At the SCAN level, chalcopyrite AuInS2 (remark: doubtful: it includes the strain energy of another functional's geometry) shows a formation energy per atom of -0.4 eV/atom.
At the r²SCAN level, monoclinic InScGaB2N5 (space group Cm) shows a formation energy per atom of -0.6 eV/atom.
At the HSE06 level, monoclinic Pt5Cd (space group C2/m) shows a formation energy per atom of -0.2 eV/atom.
At the HSE06 level, InAl3N2As2 (space group P3m1) shows a formation energy per atom of -0.3 eV/atom.
At the PBEsol level, BeZn4S2Se3 (space group R3m) shows a formation energy per atom of -0.7 eV/atom.
According to rev-vdW-DF2, orthorhombic CaSeS (space group Cmcm) has a formation energy per atom of -1.3 eV/atom.
According to r²SCAN+D3(BJ)-ATM, HfPt2Au (space group I4/mmm) has a formation energy per atom of -0.9 eV/atom.
According to MACE-MPA-0 (machine-learned potential), orthorhombic Zn2PtO4 (space group Cmmm) has a formation energy per atom of -1.1 eV/atom.